Task: estimate the HSE06 hybrid DFT result for GaAl2P3 (#44).
Answer: calculated Eg 2.29 eV

Q: What does HSE06+D3(BJ) give for Zr3Te2 (I4/mmm)?
A: The lowest q = 0 optical phonon frequency ν_opt (minus sign if imaginary) is 75.95 cm⁻¹.

Task: estimate the HSE06 hybrid DFT result for Hf3ZrCN2 (#107).
Answer: ΔEf -1.35 eV/atom

Task: estimate the HISS result for Y6AlGaN2 (Fm-3m).
Answer: volume per atom 21.3 Å3/atom

Q: What does r²SCAN+D3(BJ) give for Cs4Sr4P2BiAs (#107)?
A: The average high-frequency dielectric constant is 5.547 and the orientationally averaged refractive index in the long-wavelength limit is 2.355.

Task: estimate the optB88-vdW result for HfTa2Ru3 (#123).
Answer: density of electronic states g(E) within roughly 0.2 eV on either side of the Fermi level 1.099 states/eV per atom

Task: estimate the HSE06 hybrid DFT result for HfZrTa2Ge2 (#107).
Answer: density of electronic states g(E) within roughly 0.2 eV on either side of the Fermi level 0.329 states/eV per atom, G_VRH 80.59 GPa, VRH-averaged elastic modulus E 208.1 GPa, single-crystal elastic constant C11 221.9 GPa, single-crystal elastic constant C12 173.3 GPa and single-crystal elastic constant C13 92.52 GPa

Q: What does HSE12 give for CoNi3In4 (#229)?
A: The volume per atom is 15.4 Å3/atom.

Task: estimate the GGA-PBEsol result for HfSnO4 (#119) (-0.8% biaxial strain in the (110) plane).
Answer: E_strain 1.106 meV atom⁻¹ and mean in-plane stress (negative in compression) -1.432 GPa

Task: estimate the rev-vdW-DF2 result for Pb4CGe3 (#115) (+3% biaxial strain in the (001) plane) (remark: doubtful: the result may have an error that comes from the set-up or the analysis; without LO-TO splitting).
Answer: highest Γ-point phonon frequency 337 cm⁻¹

Q: What does PBEsol+DMFT give for RuB (#187)?
A: The highest long-lived on-site d-electron moment in the paramagnetic (PM) phase is 0.069 Bohr magnetons, the maximum instantaneous local moment of a d shell is 1.508 Bohr magnetons and the mass enhancement factor is 1.128.

Q: What does SevenNet-l3i5 (machine-learned potential) give for In2Y6Ga3Si (#107)?
A: The single-crystal elastic constant C44 is 29.80 GPa, the ν_VRH is 0.363, the polycrystalline longitudinal sound velocity is 3.952 km s⁻¹, the vt (polycrystal) is 1.832 km s⁻¹ and the Debye temperature ΘD from the average sound velocity is 213.8 K.